{"compound": "Mo3Sb", "space_group": "Pm-3n", "method": "r²SCAN", "density of states within about 0.2 eV of the Fermi energy [states/eV per atom]": 0.567}
{"compound": "BaAg2GaS4", "space_group": "I-42m", "method": "PBEsol", "density of states within about 0.2 eV of the Fermi energy [states/eV per atom]": 0.371}
{"compound": "Hf3CuZn2", "space_group": "P4/mmm", "method": "HSE06", "density of states within about 0.2 eV of the Fermi energy [states/eV per atom]": 0.646, "Voigt–Reuss–Hill shear modulus [GPa]": 46.29, "Hill-averaged Young's modulus [GPa]": 123.2, "second-order elastic constant C11 [GPa]": 152.3, "second-order elastic constant C12 [GPa]": 102.8, "second-order elastic constant C13 [GPa]": 108.8}
{"compound": "MgRuGa", "space_group": "Pmmm", "system": "+1.6% biaxial strain in the (100) plane", "method": "PBEsol", "density of states within about 0.2 eV of the Fermi energy [states/eV per atom]": 0.670, "average band velocity magnitude at EF [10⁵ m/s]": 4.194, "elastic strain energy [meV per atom]": 4.207, "avg. in-plane stress (+ = tension) [GPa]": 1.993}
{"compound": "NbWTi2Si4", "space_group": "Pmm2", "method": "PBEsol", "density of states within about 0.2 eV of the Fermi energy [states/eV per atom]": 0.519}
{"compound": "Cu3Ni", "space_group": "Pmm2", "system": "lattice parameters set to Cu3Al values", "method": "PBEsol", "density of states within about 0.2 eV of the Fermi energy [states/eV per atom]": 0.495, "average band velocity magnitude at EF [10⁵ m/s]": 4.528, "unscreened plasma energy averaged over polarisation directions [eV]": 5.412, "mean ρ0 × λ over crystal directions [10⁻¹⁶ Ω m²]": 9.136}
{"compound": "ordered Zr0.5Ti0.5SeTe", "space_group": "P3m1", "method": "rVV10", "density of states within about 0.2 eV of the Fermi energy [states/eV per atom]": 0.381}
{"compound": "LaCu2Al3", "space_group": "P6/mmm", "method": "LDA (VWN)", "density of states within about 0.2 eV of the Fermi energy [states/eV per atom]": 0.323}
{"compound": "rhombohedral LaCuO3", "system": "ε_biax = -1.5% in the (10-10) plane", "method": "LDA", "density of states within about 0.2 eV of the Fermi energy [states/eV per atom]": 0.272, "elastic strain energy [meV per atom]": 4.073, "avg. in-plane stress (+ = tension) [GPa]": -4.178}
{"compound": "HfCu3S4", "space_group": "I-42m", "system": "on the lattice of TiCu3S4", "method": "r²SCAN", "density of states within about 0.2 eV of the Fermi energy [states/eV per atom]": 1.045}
{"compound": "Y2ScZrP4", "space_group": "P2/m", "method": "revTPSS", "density of states within about 0.2 eV of the Fermi energy [states/eV per atom]": 0.218}
{"compound": "NbCr3", "space_group": "Immm", "method": "WC", "density of states within about 0.2 eV of the Fermi energy [states/eV per atom]": 0.611, "average band velocity magnitude at EF [10⁵ m/s]": 5.171}
{"compound": "TaTi2SiC4", "space_group": "P3m1", "system": "under uniaxial strain of -2.4% in the [0001] direction, other dimensions fixed", "method": "PBEsol", "density of states within about 0.2 eV of the Fermi energy [states/eV per atom]": 0.269, "elastic strain energy [meV per atom]": 6.439, "uniaxial tensile stress (negative in compression) [GPa]": -6.919}
{"compound": "TiRhZn", "space_group": "P-3m1", "method": "TM", "density of states within about 0.2 eV of the Fermi energy [states/eV per atom]": 0.512}
{"compound": "Sr2Ir2GaSi", "space_group": "P4mm", "method": "HSE06", "density of states within about 0.2 eV of the Fermi energy [states/eV per atom]": 0.417}
{"compound": "ordered Ta0.2Nb0.8N", "space_group": "P-6m2", "method": "HISS", "density of states within about 0.2 eV of the Fermi energy [states/eV per atom]": 0.023}
{"compound": "HfZr2", "space_group": "P-6m2", "method": "rev-vdW-DF2", "density of states within about 0.2 eV of the Fermi energy [states/eV per atom]": 1.081, "average band velocity magnitude at EF [10⁵ m/s]": 3.061}
{"compound": "CoCuGa2", "space_group": "I-4m2", "method": "SCAN", "density of states within about 0.2 eV of the Fermi energy [states/eV per atom]": 0.340, "average band velocity magnitude at EF [10⁵ m/s]": 5.159}
{"compound": "V2Ta", "space_group": "P-3m1", "system": "lattice parameters set to V2W values", "method": "SCAN", "density of states within about 0.2 eV of the Fermi energy [states/eV per atom]": 1.457, "average band velocity magnitude at EF [10⁵ m/s]": 3.097}
{"compound": "RuIr5", "space_group": "Cmmm", "system": "+3% (001) biaxial strain, out-of-plane dimension fixed", "method": "PBEsol", "density of states within about 0.2 eV of the Fermi energy [states/eV per atom]": 0.953, "elastic strain energy [meV per atom]": 63.27, "avg. in-plane stress (+ = tension) [GPa]": 22.36}
{"compound": "Ca2Au", "space_group": "I4/mmm", "system": "on the lattice of Ca2Rh", "method": "PBEsol", "remark": "doubtful", "density of states within about 0.2 eV of the Fermi energy [states/eV per atom]": 0.687}
{"compound": "PtCoGeSi", "space_group": "Pmn21", "method": "optB86b-vdW", "density of states within about 0.2 eV of the Fermi energy [states/eV per atom]": 0.229}
{"compound": "TaPt", "space_group": "P4/mmm", "method": "HSE06", "density of states within about 0.2 eV of the Fermi energy [states/eV per atom]": 0.402, "average band velocity magnitude at EF [10⁵ m/s]": 7.843}
{"compound": "SrGa5", "space_group": "P6/mmm", "method": "WC", "density of states within about 0.2 eV of the Fermi energy [states/eV per atom]": 0.415}